r2SCAN+rVV10//rev-vdW-DF2 gives the elementary step SiBr3CH3* → SiBr3* + CH3* over the Si termination of hexagonal MoSi2(10-11) (remark: not checked against measurements; the surface itself rearranges) a reaction energy E_rxn, non-interacting separate adsorbates of -0.52 eV.
optB88-vdW//r2SCAN+rVV10 predicts that the reaction HfCp2Me2 → C12H15Hf* + H* (by C-H scission; HfCp2Me2 = bis(cyclopentadienyl)dimethylhafnium) on clean (110) facet of W (1.13 nm² surface unit cell) (remark: not checked against measurements; other bonds change too) has a ΔE_rxn (separated reactants → adsorbed products, surface annealed) of -3.81 eV.
optB88-vdW//rev-vdW-DF2 predicts that dissociation of cyclo[CH(SiH3)CHCHCHCH]* into cyclo[CH(SiH2)CHCHCHCH]* and H* on the Ni-terminated (100) slab of δ-Ni2Si (b < a < c) (remark: not checked against measurements) has a reaction energy E_rxn, non-interacting separate adsorbates of -0.02 eV.
r2SCAN+rVV10//rev-vdW-DF2 gives the decomposition of adsorbed Rh(acac)2 to adsorbed Rh(acac) and adsorbed acetylacetonate on Rh(211) (acac: acetylacetonate) (remark: this method puts whole depositions too far uphill; the slab's lower magnetic state isn't used) a reaction energy E_rxn, non-interacting separate adsorbates of -0.41 eV.
r2SCAN+rVV10 predicts that the reaction OH* + aniline → NHPh* + H2O on TiN(111) + 1 ML O (next-layer N sites) + 1/3 ML H (on O) (0.93 nm² surface unit cell) (remark: not checked against measurements) has a reaction energy from the separated reactants to the adsorbed products of 0.59 eV, a net reaction energy with reactants and products at infinite separation of 1.29 eV and a by-product desorption energy of 0.70 eV.
optB88-vdW//rev-vdW-DF2 gives the decomposition of adsorbed Al(CH3CH(CH3)O)I2 to adsorbed Al(CH3CH(CH3)O)I and an adsorbed iodine atom on the aluminum-terminated (110) surface of γ-TiAl (remark: this method puts whole depositions too far uphill) a reaction energy E_rxn, non-interacting separate adsorbates of 0.17 eV.
RPBE//r2SCAN+rVV10 gives the reaction BuSH → SH* + C4H9* (BuSH = butanethiol) on clean (110) facet of Ta (1.23 nm² surface unit cell) (remark: not checked against measurements) a ΔE_rxn (separated reactants → adsorbed products, surface annealed) of -2.28 eV.
ωB97M-V//r2SCAN+rVV10 gives the reaction O-[C5H13O2Si]* + HfCp(NMe2)3 → O-Hf(C5H5)(NMe2)2* + [C5H13O2Si]NMe2* (HfCp(NMe2)3 = (cyclopentadienyl)tris(dimethylamido)hafnium) at a full inhibitor layer of trimethoxy(propyl)silane (bound by Si(nPr)(OMe)3 + H* → SiC5H13O2* + CH4O; 2.5 per nm²), less one molecule per cell, on a-HfO2 (6.7 OH/nm²) (1.19 nm² surface unit cell) (remark: not checked against measurements; one patch of a glass that a learned potential made; other bonds change too) a reaction energy from the separated reactants to the adsorbed products of -0.32 eV.
r2SCAN+rVV10//rev-vdW-DF2 gives the decomposition of adsorbed cyclo[CH(O)CH2CH2CHCHCH] to adsorbed 1,3-cyclohexadiene and adsorbed O on Ru(10-11) (chd: 1,3-cyclohexadiene) (remark: not checked against measurements) a reaction energy E_rxn, non-interacting separate adsorbates of -1.07 eV.
RPBE//rev-vdW-DF2 gives the SiBrI2(a) → SiBrI(a) + I(a) step on the C49-TiSi2(021) slab terminated by Si (bulk cell with a < c < b) (remark: not checked against measurements; the surface itself rearranges; an adsorbate has partly split) a reaction energy E_rxn, non-interacting separate adsorbates of -0.73 eV.
RPBE//rev-vdW-DF2 gives the reaction CuCl* → Cu* + Cl* on Al-terminated θ-CuAl2(001) precovered with 2.7 Al per nm² (1.46 nm² surface supercell) (remark: this method puts whole depositions too far uphill; the surface itself rearranges; an adsorbed state may be short-lived) a reaction energy E_rxn, non-interacting separate adsorbates of -0.42 eV.
rev-vdW-DF2 gives SiH2N(CH3)2(a) → N(CH3)2(a) + SiH2(a) on the molybdenum (111) surface (remark: not checked against measurements) a reaction energy E_rxn, non-interacting separate adsorbates of -0.06 eV.
optB88-vdW//rev-vdW-DF2 gives the decomposition of surface-bound SiI2CH2CHCH2 to surface-bound CH2CHCH2 and SiI2 on silicon-terminated CoSi2(111) (remark: not checked against measurements) a reaction energy E_rxn, non-interacting separate adsorbates of 0.17 eV.
rev-vdW-DF2//r2SCAN+rVV10 predicts that the etch step (*O)3Si(CH3) + HCl(g) → (*O)3SiCl + CH4(g) (HCl replacing CH3) on amorphous SiO2 slab with 4.1 Si-bound CH3 groups per nm² of surface (surface Si with pre-reaction bonds to O of 1.61, 1.64 and 1.66 Å and to C of 1.84 Å, of which the 1.84 Å one breaks, lateral cell area 1.45 nm²) (remark: not checked against measurements; may include the release of crowding strain; one patch of a glass that a learned potential made; one site of one small amorphous model) has a reaction energy ΔE_r (free reactants → free products) of -0.95 eV, a reaction energy ΔE_r (free reactants to adsorbed products, desorption excluded) of -1.17 eV and a desorption energy of the gas-phase product of 0.21 eV.
optB88-vdW//rev-vdW-DF2 predicts that the decomposition of surface-bound Al(C2H5)2Cl to surface-bound Al(C2H5)Cl and C2H5 on aluminum-terminated RuAl(100) (remark: this method puts whole depositions too far uphill) has a reaction energy E_rxn, non-interacting separate adsorbates of 0.33 eV.
optB88-vdW//r2SCAN+rVV10 gives the reaction Hf(NMe2)4 → Hf(NMe2)3* + NMe2* (Hf(NMe2)4 = tetrakis(dimethylamido)hafnium) on amorphous Ta2O5 with 4.7 OH per nm² (1.27 nm² cell) (remark: not checked against measurements; one patch of a glass that a learned potential made; the slab has a lower form) a reaction energy from the separated reactants to the adsorbed products of -2.20 eV.
r2SCAN+rVV10 gives the etch step (*Si)SiF3 → *SiF + SiF2(g) (SiF2 leaving) on Si(111) with one H on each top Si atom (surface unit cell of 1.15 nm²) (remark: not checked against measurements) a ΔE_rxn before desorption of the products of 2.12 eV.
r2SCAN+rVV10//rev-vdW-DF2 predicts that the reaction Co(Me-amd)2* → Co(CH3NC(CH3)NCH2)(Me-amd)* + H* on Co/Si-terminated CoSi(100) (Me-amd: N,N'-dimethylacetamidinate) (remark: this method puts whole depositions too far uphill; the energy of spin polarization is rev-vdW-DF2's; may be bound too weakly, as this method favours another spin; the slab's lower magnetic state isn't used) has a reaction energy E_rxn, non-interacting separate adsorbates of 0.11 eV.
r2SCAN+rVV10//rev-vdW-DF2 gives the reaction CH3CHCH2* → CH3CHCH* + H* on Ru/Si-terminated CsCl-type RuSi(110) (remark: not checked against measurements) a reaction energy E_rxn, non-interacting separate adsorbates of 0.15 eV.
r2SCAN+rVV10 predicts that the etch step *NbO + *F → NbOF(g) (the Nb is an adatom, and takes F from the terrace) on Nb(110) + 0.8 F nm⁻² (terrace) (surface unit cell of 1.23 nm²) (remark: not checked against measurements; the open-shell product is less sure) has a reaction energy to the separated products of 5.44 eV, an E_des of the gaseous product of 5.17 eV and a product desorption energy from the most stable adsorption geometry found of 5.59 eV.
optB88-vdW//rev-vdW-DF2 predicts that the surface reaction Ta(CH3)2Cl2(a) → Ta(CH3)2Cl(a) + Cl(a) on the N termination of ε-TaN(10-11) (remark: this method puts whole depositions too far uphill) has a reaction energy E_rxn, non-interacting separate adsorbates of -0.80 eV.
RPBE//rev-vdW-DF2 predicts that the reaction step RhCl(CO)2* + Al(CH3CH(CH2)CH3)2* → Rh(CO)2* + Al(CH3CH(CH2)CH3)2Cl* on RhAl(110) with both Al and Rh in the terminating layer (remark: this method puts whole depositions too far uphill; an adsorbate has partly split) has a reaction energy E_rxn, non-interacting separate adsorbates of -0.66 eV.
rev-vdW-DF2 gives the dissociation of adsorbed SiClN(CH3)2 into adsorbed SiN(CH3)2 and Cl on the Si/Ti-terminated Ti5Si3(0001) surface (remark: not checked against measurements; the program warned about an electronic state) a reaction energy E_rxn, non-interacting separate adsorbates of -0.94 eV.
r2SCAN+rVV10 gives the ligand transfer F* + HCl → Cl* + HF, which hands Cl to a top Sc atom (originally bonded to 5 F) on ScF3(100) at its fivefold site (1.62 nm² cell) (remark: not checked against measurements) a reaction energy ΔE = E(separated products) − E(separated reactants) of 0.04 eV, an energy of the adsorbed products relative to the separated reactants, before desorption of -0.54 eV and an E_des of the gaseous product of 0.59 eV.
PBE0-D3(BJ) on r2SCAN+rVV10 geometries gives the reaction Si-O + H2O → Si-OH + H-O of one molecule with one Si-O bond in methyl-terminated OSG (SiCOH) with Me/Si = 1.0 (Si22C22O33H66 cell) (attack at Si bearing 3 O and 1 C, leaving O 2-fold coordinated by Si with a 128° bond angle, one 1.65 Å bond chosen for low TS and product energies) (remark: the same calculation in r2SCAN+rVV10 missed its lab check on reaction energies; the glass is a bond-switching model) a ΔE_rxn (vs. free molecule + empty glass, negative = favourable) of -0.53 eV.
optB88-vdW//rev-vdW-DF2 predicts that the reaction CH3N(C)CH2CH2NCH2* → CH3N(C)CH2CH2NCH* + H* on Al/Ni-terminated NiAl(110) (remark: not checked against measurements) has a reaction energy E_rxn, non-interacting separate adsorbates of 0.04 eV.
ωB97M-V//r2SCAN+rVV10 predicts that the reaction O-H* + O-AlMeCl* → (O)2AlCl* + CH4 (later ligand exchange; following O-H* + AlMe2Cl → O-AlMeCl* + CH4; the grafted Al is bonded to one O and two OH of the surface) on hydroxylated α-Al2O3(0001), with 15.3 bridging OH per nm² (1.37 nm² cell) (remark: not checked against measurements) has a reaction energy to the separated products of -1.28 eV, an energy of reaction to the adsorbed products (desorption not included) of -1.48 eV and a product desorption energy of 0.20 eV.
r2SCAN on r2SCAN+rVV10 geometries predicts that the reaction Si-O + H2 → Si-H + H-O of one molecule with one Si-O bond in OSG network (SiCOH) of composition Si30C10O55H30 with a third as many CH3 groups as silicon atoms (at one 1.63 Å bond in a bridge with Si–O–Si angle 145°, chosen for an energetically low product, nearest neighbours 3 O and 1 C for the attacked Si and 2 Si for the leaving O) (remark: the same calculation in r2SCAN+rVV10 missed its lab check on reaction energies; the glass is a bond-switching model) has a ΔE_rxn (vs. free molecule + empty glass, negative = favourable) of 0.80 eV.
r2SCAN+rVV10//rev-vdW-DF2 gives the dissociation of adsorbed CHCHO into adsorbed C2H2 and O on Ir(111) (remark: not checked against measurements) a reaction energy E_rxn, non-interacting separate adsorbates of -0.15 eV.
PBE0-D3(BJ) on r2SCAN+rVV10 geometries gives the reaction Si-F + H2 → Si-H + HF of one molecule with one Si-F bond in fluorosilicate glass (SiOF) with 7% F (modelled as Si36F8O68) (at one 1.58 Å bond picked as typical, with the attacked Si bonded to F at 1.58, O at 1.61, O at 1.61 and O at 1.61 Å, and the leaving F to 1 Si) (remark: the same calculation in r2SCAN+rVV10 missed its lab check on reaction energies; the glass is a bond-switching model) a ΔE_r (free gas + empty glass → reacted glass + free gaseous byproduct, < 0 if favorable) of 1.27 eV.
RPBE//rev-vdW-DF2 predicts that the surface reaction SiI_ads → I_ads + Si_ads on the Si termination of PtSi(011) (unit cell with b < a < c) (remark: not checked against measurements) has a reaction energy E_rxn, non-interacting separate adsorbates of -0.32 eV.
optB88-vdW//r2SCAN+rVV10 predicts that the reaction Ru(dmbd)(CO)3 → Ru(dmbd)(CO)2* + CO (Ru(dmbd)(CO)3 = tricarbonyl(2,3-dimethylbutadiene)ruthenium) on native oxide of tungsten, modeled as amorphous WO3 with 4.1 OH per nm² (1.46 nm² surface unit cell) (remark: not checked against measurements; one patch of a glass that a learned potential made) has a reaction energy from the separated reactants to the adsorbed products of 0.47 eV, a net reaction energy with reactants and products at infinite separation of 0.64 eV and a by-product desorption energy of 0.17 eV.